Computed values

DFT-r2SCAN gives an ordered alloy with Ga on 1 of 4 In sites in InP (space group F-43m) (neutral In3GaP4 cell of symmetry P-43m, in shear on (111) along [11-2], other stresses relaxed) an elastic strain energy per atom at a shear strain of 21% of 81.1 meV atom⁻¹, an elastic strain energy per atom at a shear strain of 24.5% of 105.8 meV atom⁻¹, an elastic strain energy per atom at a shear strain of 28% of 132.1 meV atom⁻¹, an elastic strain energy per atom at a shear strain of 31.5% of 159.8 meV atom⁻¹, an elastic strain energy per atom at a shear strain of 35% of 188.3 meV atom⁻¹ and an elastic strain energy per atom at a shear strain of 38.5% of 217.2 meV atom⁻¹.
DFT-r2SCAN predicts that Si (space group Fd-3m) (in biaxial tension in (110), equal strains in the plane, free along its normal) has an elastic strain energy per atom under a biaxial strain of 12% of 326.8 meV atom⁻¹, an elastic strain energy per atom under a biaxial strain of 14% of 424.5 meV atom⁻¹, an elastic strain energy per atom under a biaxial strain of 16% of 527.7 meV atom⁻¹, an elastic strain energy per atom under a biaxial strain of 18% of 634.1 meV atom⁻¹, an elastic strain energy per atom under a biaxial strain of 20% of 741.5 meV atom⁻¹ and an elastic strain energy per atom under a biaxial strain of 22% of 848.1 meV atom⁻¹.
DFT-r2SCAN gives ordered Sc-for-Ga substitution (1 per 8 Ga sites) in gallium arsenide (space group F4̄3m, #216) (F4̄3m Ga₇ScAs₈ cell, zero net charge, [111] tensile loading, transverse and shear stresses relaxed) a deformation energy ΔE at 1% strain in tension of 0.8 meV atom⁻¹, a deformation energy ΔE at 2.5% strain in tension of 4.9 meV atom⁻¹, a deformation energy ΔE at 5% strain in tension of 19.1 meV atom⁻¹, a deformation energy ΔE at 7.5% strain in tension of 41.9 meV atom⁻¹, a deformation energy ΔE at 10% strain in tension of 71.6 meV atom⁻¹ and a deformation energy ΔE at 12.5% strain in tension of 106.6 meV atom⁻¹.
DFT-r2SCAN predicts that ordered In-for-Al substitution (1 per 8 Al sites) in aluminum nitride (space group P6₃mc, #186) (wurtzite, charge-neutral Al₇InN₈ supercell, space group P3m1, (101̄0)[1̄21̄0] shear, other stress components relaxed) has an elastic strain energy per atom at a shear strain of 21% of 154.4 meV atom⁻¹, an elastic strain energy per atom at a shear strain of 22.3% of 170.9 meV atom⁻¹, an elastic strain energy per atom at a shear strain of 24.5% of 197.8 meV atom⁻¹ and an elastic strain energy per atom at a shear strain of 28% of 238.0 meV atom⁻¹.
DFT-r2SCAN predicts that RuAl (space group Pm-3m) (in hydrostatic tension) (remark: run without spin, though a magnetic state lies lower at the highest stress; past the first instability in r2SCAN) has an energy change ΔE from the unstrained state at 12% average linear strain of 807.3 meV atom⁻¹, an energy change ΔE from the unstrained state at 14% average linear strain of 1034.1 meV atom⁻¹, an energy change ΔE from the unstrained state at 16% average linear strain of 1271.9 meV atom⁻¹, an energy change ΔE from the unstrained state at 18% average linear strain of 1516.9 meV atom⁻¹ and an energy change ΔE from the unstrained state at 20% average linear strain of 1765.5 meV atom⁻¹.
DFT-r2SCAN predicts that cadmium telluride (space group F4̄3m, #216) (tensile loading in the [100] direction, uniaxial stress state) (remark: past the first instability in r2SCAN) has a deformation energy ΔE at 47.5% strain in tension of 677.4 meV atom⁻¹.
DFT-r2SCAN predicts that silica (space group P3₁21, #152) (α-quartz form, balanced biaxial tensile strain parallel to (101̄0), with Poisson relaxation along the normal) has an elastic strain energy per atom under a biaxial strain of 0.8% of 0.5 meV atom⁻¹, an elastic strain energy per atom under a biaxial strain of 2% of 3.2 meV atom⁻¹, an elastic strain energy per atom under a biaxial strain of 4% of 13.1 meV atom⁻¹, an elastic strain energy per atom under a biaxial strain of 4.5% of 16.7 meV atom⁻¹, an elastic strain energy per atom under a biaxial strain of 5% of 20.9 meV atom⁻¹ and an elastic strain energy per atom under a biaxial strain of 6% of 31.1 meV atom⁻¹.
DFT-r2SCAN gives tungsten carbide (space group P6̄m2, #187) (WC-type, uniaxial tension along [21̄1̄0], other stress components relaxed) a deformation energy ΔE at 1% strain in tension of 2.0 meV atom⁻¹, a deformation energy ΔE at 2.5% strain in tension of 12.2 meV atom⁻¹, a deformation energy ΔE at 5% strain in tension of 46.1 meV atom⁻¹, a deformation energy ΔE at 7.5% strain in tension of 97.7 meV atom⁻¹, a deformation energy ΔE at 10% strain in tension of 164.4 meV atom⁻¹ and a deformation energy ΔE at 12.5% strain in tension of 242.6 meV atom⁻¹.
DFT-r2SCAN gives aluminum (space group Fm3̄m, #225) ((100) biaxial tension, equal in-plane strains, zero out-of-plane normal stress) an elastic strain energy per atom under a biaxial strain of 0.8% of 0.9 meV atom⁻¹, an elastic strain energy per atom under a biaxial strain of 2% of 5.4 meV atom⁻¹, an elastic strain energy per atom under a biaxial strain of 4% of 20.1 meV atom⁻¹, an elastic strain energy per atom under a biaxial strain of 6% of 41.5 meV atom⁻¹, an elastic strain energy per atom under a biaxial strain of 8% of 68.6 meV atom⁻¹ and an elastic strain energy per atom under a biaxial strain of 9% of 83.5 meV atom⁻¹.
DFT-r2SCAN predicts that tantalum (space group Im3̄m, #229) (tensile loading in the [111] direction, uniaxial stress state) (remark: the structure may change to another form before the highest stress) has a deformation energy ΔE at 9.4% strain in tension of 80.9 meV atom⁻¹, a deformation energy ΔE at 10% strain in tension of 88.8 meV atom⁻¹, a deformation energy ΔE at 12.5% strain in tension of 122.5 meV atom⁻¹, a deformation energy ΔE at 15% strain in tension of 161.7 meV atom⁻¹, a deformation energy ΔE at 17.5% strain in tension of 207.3 meV atom⁻¹ and a deformation energy ΔE at 20% strain in tension of 258.6 meV atom⁻¹.
DFT-r2SCAN gives BN (space group F-43m) (in shear on (111) along [-1-12], other stresses relaxed) an elastic strain energy per atom at a shear strain of 21% of 320.2 meV atom⁻¹, an elastic strain energy per atom at a shear strain of 23.2% of 390.7 meV atom⁻¹, an elastic strain energy per atom at a shear strain of 24% of 416.9 meV atom⁻¹, an elastic strain energy per atom at a shear strain of 24.5% of 434.1 meV atom⁻¹ and an elastic strain energy per atom at a shear strain of 24.9% of 449.5 meV atom⁻¹.
DFT-r2SCAN predicts that germanium (space group Fd3̄m, #227) (under (001)[100] shear, all other stress components relaxed) has an elastic strain energy per atom at a shear strain of 1.4% of 0.9 meV atom⁻¹, an elastic strain energy per atom at a shear strain of 3.5% of 5.8 meV atom⁻¹, an elastic strain energy per atom at a shear strain of 7% of 23.0 meV atom⁻¹, an elastic strain energy per atom at a shear strain of 10.5% of 51.1 meV atom⁻¹, an elastic strain energy per atom at a shear strain of 14% of 88.4 meV atom⁻¹ and an elastic strain energy per atom at a shear strain of 17.5% of 132.6 meV atom⁻¹.